Computed values

wurtzite beryllium oxide [P63mc, #186], nearest-neighbor V(Be)–V(Be) pair, lowest-energy configuration for each charge state | DD-r2SCAN (remark: not checked against measurements) | lowest principal value of the elastic dipole (positive if it expands the crystal) (charge -2, Fermi level at the valence band top) 4.7 eV | middle principal value of the elastic dipole (positive if it expands the crystal) (charge -2, Fermi level at the valence band top) 12.6 eV | highest principal value of the elastic dipole (positive if it expands the crystal) (charge -2, Fermi level at the valence band top) 14.2 eV
4H-silicon carbide, nearest-neighbor B(Si)–N(C) pair, lowest-energy configuration for each charge state | DFT-HSE06 (remark: not checked against measurements) | lowest principal value of the elastic dipole (positive if it expands the crystal) (charge 0) -15.1 eV | middle principal value of the elastic dipole (positive if it expands the crystal) (charge 0) -15.1 eV | highest principal value of the elastic dipole (positive if it expands the crystal) (charge 0) -1.1 eV